Calculated properties

Within PBEsol, PuIn₃ intermetallic (Pm3̄m, no. 221) is found to have a density of states N(E) averaged over approximately EF ± 0.4 eV of 1.557 states/eV per atom.